{"compound": "[Bi(C4H3O6)(H2O)3](aq)", "system": "roughly octahedral, singlet, ligand bound by 1 alcohol O and 2 carboxyl O, protonated at alcohol O; ligand, in any protonation state: L-tartrate", "method": "ωB97M-V/SMD//B3LYP-D4 with no outer waters", "Wiberg bond order from Bi to the ligand's alcohol O": 0.58, "min. WBI, Bi–O(ligand carboxyl)": 0.38, "largest Wiberg bond index between Bi and a carboxyl O of the ligand": 0.41, "Bi–Ow Wiberg bond index (min)": 0.14, "largest Bi–water Wiberg bond order": 0.20}